When the reaction H2(g) → H* + H* (dissociative adsorption) at the two atoms of one dimer (bare As and bare As) on clean InAs(001)-(2×4)β2 (dimer in the top layer, surface cell of 2.96 nm²) is calculated with r2SCAN+rVV10, the product H–As distance for the shorter of the two bonds formed in the reaction is 1.51 Å and the R_H–As (product, longer of two bonds formed) is 1.53 Å.